Formula, Space group, Functional, Result
UTi2O6, "C2/m, no. 12", r²SCAN+U shifted to the HSE06 gap, refractive index at long wavelengths 2.21; electronic permittivity 4.88; refractive index at 589 nm 2.30; birefringence at long wavelengths 0.041; birefringence at 589 nm 0.065; onset of direct absorption at 1 per μm 2.54 eV
AgPuCl6, "R-3, no. 148", r²SCAN+rVV10, net magnetic moment 0.38 μB/atom
NpHICl, R3m, HSE06, theoretical least direct gap 3.46 eV
YPtGa3, "I4mm, no. 107", r2SCAN, colour CIELAB (L*) 81; colour CIELAB (a*) -1; colour CIELAB (b*) 5; colour CIELAB (C*) 6
Mn3FeCr8O16, "Cm, no. 8", HSE06, sizes of the largest moments within atomic spheres (Mn) 4.04 μB; sizes of the largest moments within atomic spheres (Fe) 3.34 μB; sizes of the largest moments within atomic spheres (Cr) 2.47 μB
Cu3NbTeSe3, "R3m, no. 160", r2SCAN, gap slope with pressure -20.3 meV/GPa; theoretical gap slope with log volume 0.77 eV; theoretical least direct gap slope with log volume 0.97 eV; hydrostatic bulk modulus 37.7 GPa
La3AlSe2, "Immm, no. 71", r²SCAN+rVV10, absorption of a small sphere in water (400 to 700 nm) 26 μm²/μm³; absorption of a small sphere in water (700 to 1350 nm) 9.1 μm²/μm³
ordered SrGe0.25Si0.75, "Pmm2, no. 25", r2SCAN, unscreened plasma energy of free electrons 2.23 eV; least unscreened plasma energy over polarisations 1.36 eV; lowest plasmon 12.10 eV; sunlight absorbed by an opaque piece 63 %; daylight through a 10 nm film 33 %; width of hyperbolic range 0.00 eV
RhH2F6, "C2/c, no. 15", r²SCAN+rVV10, mean Bader basin volume (Rh) 10.6 Å³; mean Bader basin volume (H) 1.2 Å³; mean Bader basin volume (F) 14.5 Å³
MgCu2As2, "I4/mmm, no. 139", r2SCAN, volume 16.9 Å³/atom
Li3CeCl7, "Cm, no. 8", HSE06, theoretical least direct gap 2.57 eV; theoretical band gap with spin-orbit coupling 2.41 eV; theoretical least direct gap with spin-orbit coupling 2.43 eV
BaCeCl4, "C2/c, no. 15", r²SCAN+U, formation energy -2.70 eV/atom